Computed values

With r2SCAN+rVV10, we obtain for the etch step *Hf + *OH + HF(g) + H2O(g) → *Hf-F + H2O(g) + H2O(g) (HF turning OH into H2O, with H2O as the proton's relay) on hydroxylated monoclinic HfO2(-111), with 2.3 terminal OH, 2.3 bridging OH and 2.3 H2O per nm² (1.31 nm² cell) a bond length of the newly formed Hf–F bond in the product state of 2.01 angstrom.
With r2SCAN+rVV10, we obtain for the removal of one surface atom as MoBr4(g) on molybdenum (110) surface, bare before adsorption, with 4.8 × 10¹⁴ Br atoms/cm² adsorbed (0.84 nm² cell) (remark: not checked against measurements; an upper bound) an E_rem, lowest value among the sites found, any ligands sourced from the surface of 10.61 eV.
With HISS, we obtain for an O vacancy near the interface of HfO2/SiO2 on the Si(110) substrate (3.5 Å into the amorphous HfO2 from interface 2, the first interface of SiO2 with HfO2, at a site bonded to 3 Hf) (remark: one site in one model; one charge is only metastable; the glass itself may hold the carrier; the defect moves or rebonds away from this site; a nearby site is lower; a lower state of another sort isn't counted; the same calculation in HSE06 missed its lab check) a trap energy E_T − E_V for the +1/0 transition, referenced to the Si valence band of 2.19 eV.
With LAK + Landauer transport, we obtain for the FeB-type TiSi(010) / 7.7 O atoms per nm² / FeB-type TiSi(010) junction (listed from the bottom up, close-packed rows parallel) (remark: the same calculation in r2SCAN missed its lab check on sharp joins of pure metals; an idealized interface) an area-specific resistance of 6.32 fΩ m², a mean probability of electron backscattering at the interface of 60.9 % and a specific Landauer conductance (per unit area) of 0.09635 ×10¹⁵ S/m².
Calculations on the reaction BCl3(g) → BCl2* + Cl* (dissociative adsorption) at the two atoms of one dimer (bare Si and bare Si) on otherwise Cl-covered Si(001)-2×1 (2.36 nm² cell) with rev-vdW-DF2//r2SCAN+rVV10 (remark: r2SCAN+rVV10 missed its lab check on barriers; a barrierless path may exist) yield an E_a (from the adsorbed state) of 0.09 eV, a relative energy of the TS (separated reactants = 0) of -0.23 eV, a reverse barrier height of 1.85 eV and an overall E_a (max. rise from any state to a later state) of 0.09 eV.
With r²SCAN, we obtain for A7 P (space group R-3m) (r2SCAN structure) (remark: without dispersion, so weakly bound layers or chains may lie too far apart) a ρλ along the a axis at constant λ of 36.2 ×10⁻¹⁶ Ω m², a product of bulk resistivity and electron mean free path for current along c, with constant mean free path of 46.6 ×10⁻¹⁶ Ω m² and a ratio λ/⟨σ⟩ of mean free path to direction-averaged conductivity (constant λ) of 39.1 ×10⁻¹⁶ Ω m².
With RPBE ΔSCF on r2SCAN+rVV10 geometries, we obtain for a C atom (bonded to 3 H and O; one of 3 alike) of gaseous trimethoxo(pentamethylcyclopentadienyl)titanium (Ti(C5Me5)(OMe)3) (isolated molecule) a binding energy E_b of the carbon 1s level with respect to the vacuum level on a scale anchored to one measured peak of 291.34 eV and a C 1s binding energy shift relative to C bonded to 4 H in gas-phase CH4 of 0.50 eV.
Calculations on the gas-phase dissociation InMeF(dmp)⁺ → InMe(dmp) + F⁺ (dmp: 3-dimethylaminopropyl) with ωB97M-V//ωB97X-D3(BJ) (remark: not checked against measurements) yield an E_diss at 0 K of 15.19 eV.
With PBEsol, we obtain for ZrO2:Ca (Pca2₁, 3.12% cation-site substitution, 1.56% of O sites vacant for charge balance) (stress-free, one quasi-random Zr31CaO63 cell, uniform polarization reversal with oxygen crossing the cation planes, through Pbcm) (remark: the same calculation in r2SCAN+rVV10 missed its lab check; real films switch at far lower fields) a forward intrinsic coercive field (maximum-slope estimate from the switching path) of 15.2 MV/cm and an intrinsic coercive field from the maximum slope of the switching path, backward of 15.3 MV/cm.
Calculations on the reaction Ru(PhEt)(chd)* + O* → Ru(chd)* + cyclo[C(CH2CH3)(O)CHCHCHCHCH]* on Ru(0001) precovered with 7.5 O per nm² (1.59 nm² cell, PhEt: ethylbenzene, chd: 1,3-cyclohexadiene) with rev-vdW-DF2 (remark: this method missed its lab check on clean surfaces' barriers; the clean surface's value is doubtful; only an estimate, as no saddle converged; the clean surface's cell may differ in width; it binds differently on the clean surface) yield a transition-state destabilization relative to the clean surface, both energies referenced to the gas (positive = less stable) of 1.06 eV.
With r2SCAN+rVV10//rev-vdW-DF2, we obtain for the reaction AlF3* → AlF2* + F* on Al-terminated γ-TiAl(110) (remark: the same calculation in rev-vdW-DF2 missed its lab check; the slab's lower magnetic state isn't used) a forward activation barrier from the adsorbed reactant of 0.84 eV and an E_a,app (from the gas-phase reactant) of -1.64 eV.
Calculations on the reaction SiF3I* → SiF3* + I* on Si-terminated C49-TiSi2(021) (axes a < c < b) with harmonic transition-state theory on r2SCAN+rVV10//rev-vdW-DF2 (remark: the same calculation in rev-vdW-DF2 missed its lab check on barriers) yield a 200 °C forward rate constant, log10(k/s⁻¹) of 9.0, a 300 °C forward rate constant, log10(k/s⁻¹) of 9.6, a 400 °C forward rate constant, log10(k/s⁻¹) of 10.0, a log10 of the backward rate constant in site⁻¹ s⁻¹ at 300 °C and unit coverages of -3.9 and a base-10 logarithm of the reactive sticking coefficient at 300 °C of -4.1.
Calculations on the reaction Co(CH2CHCH2)(CO)3* → Co(CH2CHCH2)(CO)2* + CO* on Co/Si-terminated CoSi(100) precovered with 3.8 CO per nm² (1.56 nm² cell) with RPBE//rev-vdW-DF2 (remark: this method puts whole depositions too far uphill; an adsorbed state may be short-lived) yield a Δ_rE for separately adsorbed species of -2.22 eV.
Calculations on an isolated Co adatom on Cu(100) with 25% Sn in the top layer with RPBE (remark: the same calculation in r2SCAN+rVV10 missed its lab check on metal adatoms; the adatom is metastable, as it's lower once it enters or rearranges the surface; the added element's arrangement is assumed) yield an adsorption energy relative to the free atom (negative = bound) of -2.416 eV.
Calculations on an orthorhombic (Pca2_1) Hf0.5Zr0.5O2(111) ferroelectric capacitor with W-terminated WN(0001) electrodes at zero bias (6 cation planes thick, ordered alloy, NiAs-type WN strained to fit the film, abrupt single-domain model, polarization counted from cubic fluorite) with PBEsol with a finer k-mesh on r2SCAN+rVV10 geometries (remark: the same calculation in r2SCAN+rVV10 missed its lab check; includes any change in the interface's bonding) yield a change in electron Schottky barrier height on polarization reversal (P away from minus toward the electrode) of -0.56 eV.
With ωB97M-V//ωB97X-D3(BJ), we obtain for the gas-phase dissociative ionization e⁻ + Si(CH2Ph)Cl3 → Si(CH2Ph)Cl2⁺ (rearranged) + Cl + 2 e⁻ (remark: not checked against measurements) a thermochemical threshold E_th(0 K) of 11.49 eV.
With r²SCAN, we obtain for an O atom (bonded to 2 In and 1 Ga; 3.88 Å from the defect) at an O vacancy holding one H (charge +1; as H on metal; the missing O was bonded to 1 Ga and 2 Zn; nearest metals Ga at 1.7 Å, Zn at 2.2 Å, Zn at 2.3 Å, Ga at 3.2 Å and Ga at 3.4 Å) in amorphous InGaZnO4 (remark: such values missed their lab check; a learned potential made the glass) a ¹⁷O quadrupolar coupling constant C_Q of -4.91 MHz and a quadrupolar asymmetry parameter η_Q of 0.70.
Calculations on inward migration of B at the CoSi2(111) surface with Si termination (2.0 B atoms/nm², from its most stable site up to 2.58 Å deep to that 2.58 to 5.16 Å deep) with r2SCAN+rVV10 + harmonic transition-state theory on rescaled rev-vdW-DF2 geometries and vibrations (remark: not checked against measurements; the thin clean slab is slightly more stable with its upper planes slid; metastable, as a structure with a displaced host atom lies over 1 eV lower) yield a lg(k/s⁻¹) at 200 °C of 7.5, a lg(k/s⁻¹) at 300 °C of 8.5 and a lg(k/s⁻¹) at 400 °C of 9.2.
With r2SCAN on r2SCAN+rVV10 geometries, we obtain for a C atom (in C2H5S; bonded to 2 H, C and S) of reacted EtSH (split into C2H5S (on La) and H (on O)) on hydroxylated hexagonal La2O3(0001) (10.0 OH/nm²) (coverage 0.83 per nm²) (remark: one of several forms of this termination; the surface is metastable, as it has a lower form; other products may be lower; a little less sure, as it converged slowly) an atoms-in-molecules (AIM) charge on C with the core vacancy present and its charge counted of -1.08 e and a ΔN_Bader of the adsorbate (core-hole state minus ground state, overestimates charge transfer) of 0.15.
With LAK + Boltzmann transport with a constant relaxation time, we obtain for Li2PdAl (space group F-43m) (r2SCAN structure) (remark: the same calculation in r2SCAN missed its lab check on Hall coefficients for a constant mean free path; the mean Hall coefficient's sign depends on the scattering that is assumed) an ordinary Hall effect (OHE) coefficient at 295 K (weak field, negative for electrons) of 0.416 ×10⁻¹⁰ m³/C.
Calculations on the second transition state in the aqueous cleavage of the Si-Ge bond of Si(GeH3)(OH)2-GeH3 (a cluster model of SiGe) by F⁻ with NH4⁺ (3 further explicit waters, etchant at 1 mol/L, its parts already together, associative path; at this point: Si-Ge breaks) with ωB97M-V/SMD//B3LYP-D4 yield a Si-Ge Wiberg bond order (bond to the leaving group) of 0.36, an IAO charge on the central Si atom of 1.47 e and an IAO-derived partial atomic charge on the Ge being displaced of -0.26 e.
With rev-vdW-DF2, we obtain for the Cr_W-V_S defect pair in a free-standing 2H-WS2 monolayer (remark: its spin or shape changed in this method; not checked against measurements) a formation energy when neutral (from bcc Cr, bcc W and α-S) of 3.47 eV.
With PBE0-D3(BJ) on r2SCAN+rVV10 geometries, we obtain for the reaction Si-Si + HF → Si-F + H-Si of one molecule with one Si-Si bond in amorphous SiOₓ with x = 1.75 (modelled as Si40O70) (mean over 3 typical bonds) (remark: barely checked against measurements; the glass is a bond-switching model; probably about 0.2 eV too low, to judge by coupled cluster on molecules; many such bonds gave no path) an E(TS) − E(free molecule) − E(empty glass) of 1.76 eV and a reaction barrier measured from the molecule's most stable state beside the bond of 1.98 eV.
With HSE06, we obtain for P21/c ZrO2 with 12.5% of the cations replaced by Y, charge-balanced by O vacancies at 3.12% site concentration (stress-free, one quasi-random Zr28Y4O62 cell) (remark: not checked against measurements) a calculated band-gap energy (counting any defect levels) of 5.1 eV.
With LDA, we obtain for a parallel bilayer of MoSe2 in AbA AbA stacking (under a vertical pressure of 1 GPa, sites lettered from the bottom, anions in capitals) (remark: not checked against measurements) a generalised stacking-fault enthalpy measured from the AbA BcB registry of 115.66 meV per unit cell and a vertical separation between the closest atomic planes of neighboring layers of 3.626 angstrom.
With ωB97M-V//ωB97X-D3(BJ), we obtain for the gas-phase dissociation AsCl2(NHtBu)⁺ → AsCl2⁺ + NHtBu (remark: not checked against measurements; the ion is at best metastable) an E_diss at 0 K of 2.79 eV.
Calculations on the gas-phase reaction Si(nPr)Cl3 → SiCl3 + nPr with CCSD(T)//PBE0-D3(BJ) yield an enthalpy of bond dissociation at 298 K of 383.4 kJ mol⁻¹.
With HSE06 on r2SCAN+rVV10 geometries, we obtain for a freestanding ZrO2 membrane with (011) faces and 8 cation layers, derived from the polar oIII polymorph (Pca2_1) (polar axis c, with 1 × (O²⁻ added on the positive face and O²⁻ taken off on the negative face) per 38 Å² cell) (remark: this method missed its lab check; it may have no barrier to the lower form; only metastable; the k-mesh can miss a band edge) an ionisation potential from the bulk valence band maximum at the positively polarised face of 7.94 eV and an ionization energy (IE) from the bulk VBM at the face with negative polarization charge of 6.36 eV.
Calculations on one Kr atom in low-density amorphous SiO2 (at one cell's lowest site, centred 3.53 Å from the nearest atom of the undisturbed glass, closest contact Kr to O 3.54 Å) with r2SCAN on r2SCAN+rVV10 geometries (remark: not checked against measurements; the glass is a bond-switching model) yield a dissolution energy (referenced to the free gas, negative if favorable) of -0.09 eV.
Calculations on the Cl_O defect in a-In-Ga-Zn-O with a cation ratio of In:Ga:Zn = 2:1:1 (mean over sites) with r²SCAN (remark: a learned potential made the glass; not checked against measurements) yield an energy change on filling the oxygen vacancy from ½Cl2 (charge 0 before and +1 after, Fermi level at the conduction band edge, negative if favourable) of -2.07 eV and an energy change on filling the oxygen vacancy from ½Cl2 (charge +2 before and +1 after, Fermi level at the conduction band edge, negative if favourable) of -1.77 eV.
With B2GP-PLYP-D3(BJ)//ωB97X-D3(BJ), we obtain for the gas-phase dissociative electron attachment e⁻ + MgCl(OEt) → MgCl + OEt⁻ (remark: not checked against measurements) a thermochemical threshold E_th(0 K) of 2.42 eV.
Calculations on substitutional iridium on an tantalum site in a-Ta4N5 (mean over sites) with RPBE on r2SCAN geometries (remark: not checked against measurements; a learned potential made the glass) yield a substitution energy relative to bulk Ir and bulk Ta of 2.21 eV.